Computed values

According to revPBE+D3(BJ), tetragonal SrSbSe2F (P4/nmm) ((001)-plane biaxial strain: -1.2%) has a theoretical E_gap of 0.0 eV.

According to DFT-LDA, orthorhombic In3P2As (Pmm2) (remark: doubtful: it includes the strain energy of another functional's geometry) has a formation energy from the elements of -0.2 eV atom⁻¹.

According to GGA-PBE, bcc Mo (at p = 9 GPa) has a DOS within ~0.2 eV of EF of 0.620 states/eV per atom and an average Fermi velocity of 8.075 10⁵ m/s.

At the GGA-PBEsol level, hexagonal LiCl (P63mc) (applied [0001]–[11-20] shear of +4.5%) shows an E_strain of 1.049 meV/atom and a shear stress component of 0.370 GPa.

At the PET-OMAD-S (machine-learned potential) level, orthorhombic Ag3Zn3Sn2 (Pmm2) (remark: doubtful: it relaxed to a cell whose proportions differ from the given one's by over 8%) shows a cell volume per atom of 18 Å³/atom.

According to GGA-PBEsol, LiAgCl2 (R-3m) has a lowest zone-centre optic mode frequency (negative when imaginary) of 81.32 cm⁻¹.

According to MACE-MPA-0 (machine-learned potential), rhombohedral TiMoCN (R3m) has a cell volume per atom of 10 Å³/atom.

According to MS2, a sheet of SnO has a theoretical E_gap of 3.2 eV.

At the GGA-PBEsol level, tetragonal ZnMn2O4 (I41/amd) (-1.2% uniaxial deformation along [001]) (remark: not the ground state) shows an average transverse strain of 0.346 %.

According to DFT-LDA, LaCaAlTiO6 (F-43m) has a formation energy from the elements of -3.6 eV atom⁻¹.

At the GGA-PBEsol level, Ga7YP8 (P3m1) shows an electron effective mass of 0.62 m0.

According to PBE+U, monoclinic Sr2FeGaF9 (P21) has a formation energy from the elements of -3.5 eV atom⁻¹.

According to LAK, rhombohedral ordered CdSe0.25Te0.75 (R3m) has a theoretical E_gap of 0.9 eV.

At the LAK level, eskolaite (Cr2O3) (remark: not the ground state) shows a theoretical E_gap of 2.4 eV. Experiment gives it a band gap of 3.3 eV (mostly optical).

According to GGA-PBEsol, a sheet of In2PBr has a valence band maximum below the vacuum level of 5.5 eV.

According to revPBE, Ni3Au2CuSn6 (P-3m1) has a cell volume per atom of 20 Å³/atom.

According to SevenNet-0 (machine-learned potential), AlB2 (P6/mmm) has an elastic constant C11 of 390.7 GPa, an elastic constant C12 of 177.8 GPa, an elastic constant C13 of 44.93 GPa, an elastic constant C33 of 318.4 GPa and an elastic constant C44 of -14.26 GPa.

At the r²SCAN level, orthorhombic HfVO4 (Cmmm) shows a maximum local spin moment of 1.018 μ_B.

At the MS2 level, tetragonal HfMoN2 (P4/mmm) shows a DOS within ~0.2 eV of EF of 0.625 states/eV per atom and an average Fermi velocity of 4.808 10⁵ m/s.

At the DFT-LDA level, orthorhombic ordered Hf0.25Zr0.75N (Cmmm) (applied [100]–[001] shear of +3.38%) shows a DOS within ~0.2 eV of EF of 0.338 states/eV per atom.

According to optB88-vdW, Pt4SSeTe6 (P3m1) has a theoretical E_gap of 0.0 eV.

According to r²SCAN, monoclinic Pb2Sn8Se5Te5 (Cm) has a cell volume per atom of 31 Å³/atom.

According to PET-OMAD-S (machine-learned potential), Ni2Ge (P63/mmc) (+3% uniaxial strain along [0001], other dimensions held) has an E_strain of 8.256 meV/atom and a uniaxial stress (tension positive) of 7.417 GPa.

At the r²SCAN level, trigonal Mn5In3O14 (P31m) shows a maximum local spin moment of 3.950 μ_B.

According to GGA-PBE, hexagonal LiPt2Sn (P63/mmc) ((0001)-plane biaxial strain: +0.75%) has a cell volume per atom of 18 Å³/atom.

According to GGA-PBE, CoNi2Ge6 (I4/mmm) (remark: doubtful: it includes the strain energy of another functional's geometry) has a formation energy from the elements of -0.1 eV atom⁻¹.

At the r²SCAN level, SnGeSe2 (Pmn21) (-2.25% biaxial strain in the (010) plane) (remark: doubtful: the gap is so narrow that the bands may be crossed or inverted) shows a theoretical direct band gap of 0.707 eV.

At the r²SCAN level, cubic Mo6SiAs (Pm-3) (remark: doubtful: it includes the strain energy of another functional's geometry) shows a formation energy from the elements of -0.2 eV atom⁻¹.

According to PW91, tetragonal HfTiCoSi2 (I-4m2) has a DOS within ~0.2 eV of EF of 0.803 states/eV per atom, a near-EF spin polarization of 37.03 % and a maximum local spin moment of 0.756 μ_B.

At the PET-OMAD-S (machine-learned potential) level, hexagonal LaMg3Si2 (P6/mmm) shows a G_VRH of 24.99 GPa, a modulus of elasticity (Hill average) of 65.17 GPa, an elastic constant C11 of 75.37 GPa, an elastic constant C12 of 45.32 GPa, an elastic constant C13 of 35.98 GPa and an elastic constant C33 of 119.2 GPa.

At the GGA-PBE level, trigonal CuGaOS (P3m1) shows a DOS within ~0.2 eV of EF of 0.293 states/eV per atom and an average Fermi velocity of 3.787 10⁵ m/s.

According to MACE-MPA-0 (machine-learned potential), orthorhombic RhIrO4 (Cmmm) (+1.6% uniaxial deformation along [001]) has a cell volume per atom of 11 Å³/atom.